## monoclinic zirconium oxide, complex formed by substitutional germanium on the zirconium site and substitutional scandium on the zirconium site, charge 0, spin 1/2, about C1 symmetry, nucleus: O with 1 Ge at 1.86 Å and 1 Zr at 2.17 Å, with the most spin
HSE06 hybrid DFT results
remark: a lower, rearranged state exists
net p spin on the atom (in its PAW sphere): 0.476 electrons

## β-gallia [No. 12], complex formed by substitutional carbon on the oxygen site and substitutional magnesium on the gallium site, charge +2, spin 1/2, on the O site with 3 Ga at a mean 1.91 Å and the Ga site with 6 O at a mean 2.00 Å, about C1 symmetry, nucleus: O with 1 C at 1.40 Å and 2 Ga at 1.95 to 2.05 Å, 1.4 Å from the atom with the most spin
HSE06 hybrid DFT results
net p spin on the atom (in its PAW sphere): 0.065 electrons

## monoclinic HfO2 [P21/c], Nb on Hf's site next to Y on Hf's site, charge +1, spin 1/2, about C1 symmetry, nucleus: O with 3 Hf at 2.03 to 2.16 Å, 2.74 Å from the atom with the most spin
HSE06 hybrid DFT results
net p spin on the atom (in its PAW sphere): 0.054 electrons

## wurtzite aluminium nitride, complex formed by substitutional hafnium on the aluminum site and substitutional yttrium on the aluminum site, charge 0, spin 1/2, about C1 symmetry, nucleus: N with 3 Al at 1.87 to 1.89 Å and 1 Hf at 2.10 Å, 2.1 Å from the atom with the most spin
HSE06 hybrid DFT results
net p spin on the atom (in its PAW sphere): 0.017 electrons

## α-aluminium oxide [No. 167], substitutional cadmium on the aluminum site, charge 0, spin 1/2, about C1 symmetry, nucleus: O with 3 Al at 1.81 to 1.93 Å and 1 Cd at 2.06 Å, 2.99 Å from the atom with the most spin
HSE06 hybrid DFT results
net p spin on the atom (in its PAW sphere): 0.047 electrons

## hafnium zirconate [No. 7], complex formed by substitutional nitrogen on the oxygen site and substitutional strontium on the hafnium site, polar orthorhombic phase, Hf and Zr in alternate (001) planes, charge 0, spin 1/2, on the O site with 2 Hf and 1 Zr at a mean 2.11 Å, about C1 symmetry, nucleus: N with 1 O at 1.38 Å, 1 Hf at 2.17 Å, 1 Zr at 2.19 Å and 1 Sr at 2.70 Å, part of the defect and with the most spin
HSE06 hybrid DFT results
net p spin on the atom (in its PAW sphere): 0.506 electrons